Simulation summary

the gas-phase dissociative ionization e⁻ + SiClBrI → SiClI⁺ + Br + 2 e⁻; r2SCAN-D4//ωB97X-D3(BJ) (remark: not checked against measurements); thermochemical threshold energy at 0 K: 11.37 eV
cubic MgO in No. 225, interstitial B, [defect] = 1×10²⁰ cm⁻³, q = +3, ignoring scattering from mobile carriers; r2SCAN + T-matrix and Boltzmann transport (remark: this method missed its lab check on dopants that give free carriers; the defect's scattering is probably a little low); lattice thermal conductivity at 300 K (free paths limited by boundaries to 20 nm): 14.1 W/(m K); lattice thermal conductivity at 300 K (free paths limited by boundaries to 100 nm): 20.8 W/(m K); lattice thermal conductivity at 300 K (free paths limited by boundaries to 1000 nm): 27.8 W/(m K)
amorphous InGaZnO4, O atom (bonded to 1 In, 1 Ga and 1 Zn; 3.19 Å from the defect) at interstitial H (charge -1; as H on metal; nearest metals Zn at 1.6 Å, Zn at 1.8 Å, Ga at 2.6 Å, Zn at 2.7 Å and In at 3.2 Å); DFT (r2SCAN) (remark: not checked against measurements; a learned potential made the glass; usually not the lowest form at this charge; without the cell's charged background, about 0.2 eV higher per unit of positive charge; with the core hole its sign may differ); initial-state O 1s binding-energy shift (relative to its element's mean in the defect-free film): -0.22 eV; initial-state O 1s binding-energy shift (relative to the same atom without the defect): -0.15 eV
amorphous In-Ga-Zn-O (In:Ga:Zn = 2:3:1), O atom (bonded to 1 In and 2 Ga; 2.80 Å from the defect) at an O vacancy holding two H (charge +2; as one H on metal and a hydroxyl; the missing O was bonded to 2 In, 1 Ga and 1 Zn; nearest metals Ga at 1.8 Å, In at 2.2 Å, Zn at 2.5 Å, In at 2.5 Å and In at 3.6 Å); HSE06 on r2SCAN geometries (remark: such values missed their lab check; a learned potential made the glass); quadrupole coupling C_Q of ¹⁷O: 5.17 MHz
HfO2 (polar orthorhombic Pca2₁) doped with Y on 12.5% of the cation sublattice and charge-balanced by vacancies on 3.12% of O sites, (111) growth plane, 0% biaxial strain, disorder represented by a single quasi-random Hf28Y4O62 supercell; r2SCAN+rVV10 (remark: not checked against measurements); lattice constant a: 5.236 Å; lattice constant b: 5.066 Å; lattice constant c: 5.115 Å
the third intermediate in the aqueous cleavage of the Si-O bond of SiF3-OPO(OH)2 (a cluster model of phosphosilicate glass) by HF2⁻, 3 further explicit waters, etchant at 1 mol/L, associative path; at this point: adduct; B3LYP-D4/C-PCM; Si-O distance (bond to the leaving group): 1.776 Å
amorphous In-Ga-Zn-O (In:Ga:Zn = 2:1:3), H atom (neighbours Zn at 1.59 Å (which has 3 O), Zn at 1.65 Å (4 O); nearest O at 2.34 and 2.52 Å) at interstitial H (charge -1; as H on metal; nearest metals Zn at 1.6 Å, Zn at 1.7 Å, In at 2.9 Å, In at 3.1 Å and Zn at 3.3 Å); HSE06 on r2SCAN geometries (remark: such values missed their lab check, which had only other elements; a learned potential made the glass; usually not the lowest form at this charge); quadrupole coupling C_Q of ²H: 0.078 MHz; field-gradient asymmetry η: 0.40
bare GaAs(110) surface, reaction Zn(CH3)2(g) → ZnCH3* + CH3* (dissociative adsorption; ZnCH3 goes to the As atom and CH3 to the Ga atom) at two bonded surface atoms (bare Ga and bare As), 1.35 nm² supercell; transition-state theory on RPBE//r2SCAN+rVV10 (remark: r2SCAN+rVV10 missed its lab check on barriers; a barrierless path may exist; a lower path may exist); log10 of the rate of crossing the barrier in s⁻¹ (from the gas at 1 Torr, per free site, 400 °C): -2.3; log10 of the rate of crossing the barrier in s⁻¹ (from the gas at 1 Torr, per free site, 550 °C): -1.6; log10 of the rate of crossing the barrier in s⁻¹ (from the gas at 1 Torr, per free site, 700 °C): -1.0
wurtzite AlN co-doped with Ca (8.33% of cation sites) and Zr (8.33% of cation sites), (0001) growth plane, -3% biaxial strain, disorder represented by a single quasi-random Al40Ca4Zr4N48 supercell; r2SCAN+rVV10; mean Born effective charge of N (perpendicular to c): -2.65 e; mean Born effective charge of N (along c): -2.79 e
gas-phase reaction SnCl3Br → SnCl3 + Br; PBE0-D3(BJ); bond dissociation enthalpy at 298 K: 290.0 kJ/mol; reaction entropy at 298 K and 1 bar: 138 J/(mol K)
removal of C2H4 from gaseous Ru(C2H4)(CO) to leave Ru(CO); B2GP-PLYP-D3(BJ)//ωB97X-D3(BJ) (remark: not checked against measurements; a ground state's spin is unsure); bond dissociation energy at 0 K: 1.72 eV
Si(110) covered with hydrogen except at the reacting site, band of the rock of SiH3 bonded to Si (mixed with the motion of the slab's own bonds; 2 modes per cell) at the reacting site after the step SiH3Cl(g) → SiH3* + Cl* (at two bonded surface atoms (bare Si and bare Si)), 1.3 nm² surface cell; rev-vdW-DF2 (remark: not checked against measurements; the product may have lower forms); infrared intensity (per cell, field normal to the surface): 3.3 km/mol
CH3NC(CH3)(O)NCH3* → Me-amd* + O* on the Cu(111) surface, Me-amd: N,N'-dimethylacetamidinate; harmonic transition-state theory on rev-vdW-DF2 (remark: this method missed its lab check on barriers); log10 of the forward rate constant in s⁻¹ (200 °C): 11.3; log10 of the forward rate constant in s⁻¹ (300 °C): 11.7; log10 of the forward rate constant in s⁻¹ (400 °C): 11.9; log10 of the backward rate constant in s⁻¹ (300 °C, per site at unit coverages): -0.1
gas-phase reaction SnH3(NEtMe) → SnH2(NEtMe) + H; CCSD(T)//PBE0-D3(BJ); bond dissociation enthalpy at 298 K: 300.8 kJ/mol
gaseous BH(NMe3), name: hydrido(trimethylamine)boron; ωB97M-V//ωB97X-D3(BJ) (remark: a ground state's spin is unsure); change in the cation's energy on relaxing from the neutral's geometry: -0.49 eV
a-SiO2 with a surface OH coverage of 4.1 per nm², dimethylbis(methylcyclopentadienyl)hafnium adsorbed on a full inhibitor layer of (dimethylamino)trimethylsilane (bound by SiMe3(NMe2) + H* → SiC3H9* + C2H7N; 2.8 per nm²), surface cell area 1.45 nm²; ωB97M-V//r2SCAN+rVV10 (remark: not checked against measurements; one patch of a glass that a learned potential made; the slab has a lower form); molecular adsorption energy (negative if bound): -0.74 eV
HNEtMe adsorbed on bare C54-TiSi2(001), adsorbed as the whole molecule, 0.64 per square nanometre; r2SCAN+rVV10 (remark: the thin slab distorts; the surface is metastable, as it has a lower form); deformation energy of the surface: 0.11 eV; deformation energy of the adsorbate: 0.09 eV; interaction energy of the deformed adsorbate and surface: -1.65 eV; nonlocal dispersion term of the adsorption energy: -0.35 eV
P42/nmc HfO2 containing 6.25 cation% Al, compensating O vacancies on 1.56% and further uncompensated O vacancies on 1.56% of the O sites, σ = 0, single SQS configuration, Hf30Al2O62; DFT-LDA (remark: not checked against measurements; the tetragonal cell is distorted, and is tetragonal only on average); shortest edge of the pseudocubic cell: 5.001 Å; middle edge of the pseudocubic cell: 5.004 Å; longest edge of the pseudocubic cell: 5.092 Å
the gas-phase dissociative ionization e⁻ + Rh(O2CH) → Rh⁺ + O2CH + 2 e⁻; CCSD(T)//ωB97X-D3(BJ) (remark: not checked against measurements; an atom's spin-orbit lowering may be too small); thermochemical threshold energy at 0 K: 11.26 eV
3C-SiC, Ag atom occupying a Si lattice site, neutral defect with 3 unpaired electrons; HSE06 (partly with r2SCAN force constants) + T-matrix (remark: not checked against measurements; leaves out scattering by the defect's spin or reorientation; from a small supercell, whose images affect the defect strongly); resonant phonon-scattering frequency: 3.8 THz
interstitial F in a stack of monoclinic HfO2(001) between Ti3AlC(001) electrodes, 2.0 Å from the electrode's outer plane at interface 1, 7.5×10¹³ per cm²; DFT (PBEsol) (remark: one site in one model; the oxide holds a little charge at the Fermi level; only its sign was checked against measurements); shift of the electron barrier (positive if the effective work function rises): 0.02 eV
isolated Ar⁰–Fe⁰ atom pair, lowest electronic state found, unrestricted calculation; scalar-relativistic Hartree-Fock (remark: unlike r2SCAN's); net number of unpaired spins (0.3 Å apart): 2; net number of unpaired spins (1.3 Å apart): 4; net number of unpaired spins (1.4 Å apart): 4; net number of unpaired spins (1.5 Å apart): 4; net number of unpaired spins (1.6 Å apart): 4
RhCl(CO) + SiH2Cl2 → RhH(SiHCl2)Cl(CO) (gas phase, oxidative addition); ωB97X-D3(BJ); Si-H distance (broken bond, in the product): 2.54 Å; Si-H Mayer bond order (broken bond, in the product): 0.06; Rh-Si distance (new bond in the product): 2.24 Å; Rh-Si Mayer bond order (new bond in the product): 1.05; Rh-H distance (new bond in the product): 1.51 Å; Rh-H Mayer bond order (new bond in the product): 0.92
reaction Cu(hfac)2* → Cu(hfac)* + hfac* on Al-terminated θ-CuAl2(001) precovered with 2.7 CH3 per nm², 1.83 nm² cell, hfac: hexafluoroacetylacetonate; harmonic transition-state theory on optB88-vdW//rev-vdW-DF2 (remark: the same calculation in rev-vdW-DF2 missed its lab check on clean surfaces' barriers; the surface itself rearranges; it may split as it lands; the saddle has no imaginary mode on a rigid slab; may be too fast, as any rise to the separated fragments isn't counted); log10 of the forward rate constant in s⁻¹ (200 °C): 11.6; log10 of the forward rate constant in s⁻¹ (300 °C): 11.7; log10 of the forward rate constant in s⁻¹ (400 °C): 11.8
orthorhombic PdSi in No. 62, interstitial Cl; RPBE + defect scattering theory (remark: not checked against measurements; a host atom left its site as it relaxed); residual resistivity in the dilute limit (averaged over directions): 64.3 μΩ cm per at.%
amorphous WO3 slab with a surface OH density of 4.1 per nm², modeling the native oxide on tungsten, reaction OH* + H2 → H* + H2O, surface cell area 1.46 nm²; optB88-vdW//r2SCAN+rVV10 (remark: not checked against measurements; one patch of a glass that a learned potential made); reaction energy (from the separated reactants to the separated products): 1.23 eV
the aqueous equilibrium [Bi(NH3)5(H2O)3]³⁺ + NH3 ⇌ [Bi(NH3)6(H2O)2]³⁺ + H2O; ωB97M-V/SMD//B3LYP-D4 with 12 explicit outer waters (remark: this method missed its lab check; the method's mean absolute error on like measurements is 1.8 log units); log10 of the binding constant at 25 °C: 1.7; standard Gibbs energy of reaction at 25 °C: -9.7 kJ/mol
a free-standing (100) film of 6 cation layers cut from antipolar orthorhombic (Pbca) ZrO2, indexed on a 10.1 × 5.3 × 5.1 Å cell, with 1 HF taken up on each face per 27 Å² cell; r2SCAN+rVV10 (remark: not checked against measurements; sensitive to the arrangement of H; the k-mesh can miss a band edge); ionisation energy (mean of both faces): 8.18 eV; electron affinity (mean of both faces): 3.88 eV; theoretical band gap (counting any surface states): 4.30 eV
bare amorphous HfO2 substrate, reaction [C6H7N]* + MoCl5 → [C6H7N]·MoCl5 at a full inhibitor layer of aniline (bound by aniline → C6H6N* + H*; 1.7 per nm²), surface cell area 1.19 nm²; r2SCAN+rVV10 (remark: not checked against measurements; one patch of a glass that a learned potential made); transition-state energy (relative to the separated reactants): -1.12 eV; activation barrier (from the adsorbed state): 1.47 eV; reaction energy (from the separated reactants to the separated products): 1.03 eV
cyclo[CCHCH(O)CHCHCH]_ad + O_ad → cyclo[CCCH(O)CHCHCH]_ad + OH_ad on the (10-15) surface of Ru; harmonic transition-state theory on rev-vdW-DF2 (remark: this method missed its lab check on barriers); log10 of the forward rate constant in s⁻¹ (200 °C, per site at unit coverages): 1.3; log10 of the forward rate constant in s⁻¹ (300 °C, per site at unit coverages): 3.5; log10 of the forward rate constant in s⁻¹ (400 °C, per site at unit coverages): 5.0; log10 of the backward rate constant in s⁻¹ (300 °C, per site at unit coverages): 2.3
bare W(110) surface, HfCl4 adsorbed on a full inhibitor layer of butylamine (bound by BuNH2 → C4H10N* + ½ H2; 6.1 per nm²), 10 Pa gas pressure, 1.48 nm² cell; transition-state theory on optB88-vdW//r2SCAN+rVV10 (remark: not checked against measurements; with estimated vibrations); log10 of the equilibrium fractional coverage by the intact molecule, ignoring reactions (250 °C): -9.1
gas-phase ion-pair formation e⁻ + ZnCp → Zn⁺ + Cp⁻ + e⁻; ωB97M-V//ωB97X-D3(BJ) (remark: not checked against measurements); thermochemical threshold energy at 0 K: 8.30 eV